Simulation summary

| formula | case | functional | remark | result |
|---|---|---|---|---|
| OH-terminated amorphous SiO₂ (4.1 OH nm⁻²) | reaction O-H* + Hf(OtBu)4 → O-Hf(OtBu)3* + tBuOH (Hf(OtBu)4 = tetrakis(tert-butoxo)hafnium) at a full inhibitor layer of butylphosphonic acid (bound by BuPO3H2 + OH* → PC4H10O3* + H2O; 3.4 per nm²), in-plane cell area 1.45 nm² | ωB97M-V//r2SCAN+rVV10 | not checked against measurements; crowded by its periodic images; from a constrained structure, not a true saddle; one patch of a glass that a learned potential made; other bonds change too; the slab has a lower form | activation barrier (from the adsorbed state) 6.49 eV |
| Si(110) surface with its remaining dangling bonds terminated by H | reaction Si2H6(g) → Si2H5* + H* (dissociative adsorption) at two bonded surface atoms (bare Si and bare Si), in-plane supercell area 1.25 nm² | HSE06-D3(BJ)//r2SCAN+rVV10 with a ωB97M-V cluster correction | r2SCAN+rVV10 missed its lab check on barriers | activation barrier (from the adsorbed state) 0.41 eV; transition-state energy (relative to the separated reactants) -0.16 eV; reverse barrier 2.30 eV; overall barrier (largest rise from any state to a later one) 0.41 eV |
| H/Si₀.₅Ge₀.₅(100)-(2×1) at a coverage of one H on each dimer atom | etch step (*Ge)SiH3 → *GeH + SiH2(g) (SiH2 leaving; once the site has reacted with 2 H2), site: Si, initial bonds (Å): H 1.48, H 1.48, H 1.49, Ge 2.39, bonds broken: 1.48 and 2.39 Å, cell area: 1.22 nm² | HSE06-D3(BJ)//r2SCAN+rVV10 | r2SCAN+rVV10 missed its lab check on barriers; a lower path may exist; may include the relief of strain in an etched pit; no saddle was found; one random arrangement of the alloy | activation barrier 3.02 eV |